First-principles data

Within transition-state theory with Eckart tunneling on ωB97M-V//ωB97X-D3(BJ), the gas-phase silylation Cu(acac)2 + SiH4 → Cu(SiH3)(acac) + Hacac (Hacac: acetylacetone (enol), acac: acetylacetonate) (remark: not checked against measurements) is found to have a log₁₀ of the second-order rate constant (cm³ molecule⁻¹ s⁻¹) in the infinite-pressure limit at 100 °C of -33.6, a log₁₀ of the second-order rate constant (cm³ molecule⁻¹ s⁻¹) in the infinite-pressure limit at 200 °C of -29.1, a log₁₀ of the second-order rate constant (cm³ molecule⁻¹ s⁻¹) in the infinite-pressure limit at 300 °C of -26.2 and a log₁₀ of the second-order rate constant (cm³ molecule⁻¹ s⁻¹) in the infinite-pressure limit at 400 °C of -24.1.
the gas-phase electron-impact dissociative ionization e + AlFCl2 → AlCl2⁺ + F + 2e was studied in PBE0-D3(BJ)//ωB97X-D3(BJ) (remark: not checked against measurements), where its reaction threshold energy from thermochemistry at 0 K equals 14.26 eV.
the gas-phase reaction SiCpCl3 → SiCpCl2 + Cl was studied in a collision-limit estimate on CCSD(T)//PBE0-D3(BJ) (remark: not checked against measurements), where its log10 of the upper-bound first-order rate constant (s⁻¹) in the high-pressure limit at 200 °C equals -33.4, its log10 of the upper-bound first-order rate constant (s⁻¹) in the high-pressure limit at 300 °C equals -24.6 and its log10 of the upper-bound first-order rate constant (s⁻¹) in the high-pressure limit at 400 °C equals -18.4.
Within rev-vdW-DF2, a platinum film strained to the in-plane lattice constant of bare TaC(100) (remark: the same calculation in r2SCAN+rVV10 missed its lab check on wetting; the program warned about an electronic state) is found to have an Eb(1 ML) = (E_slab + N E_atom − EML/slab)/N of 5.46 eV.